Simulation summary

According to r2SCAN molecular dynamics, one impact of a neutral 50 eV Ar atom on Si(111), with one H on each top Si atom, after 7.8 exchanges per nm² of H for F (incident along the normal, aimed at a point 0.1 Å from the highest Si atom, on a line that passes 0.10 Å from F 1.6 Å above the top and 0.10 Å from Si at the top, slab at 0 K) (remark: the slab is thin for this impact; one trajectory, not a mean) has a kinetic energy of the atoms that stay (at the run's end, after 529 fs) of 2.54 eV, a gain in potential energy (at the run's end, after 529 fs) of 10.51 eV and an energy carried off by the damping that stands for the surrounding solid (at the run's end, after 529 fs) of 36.06 eV.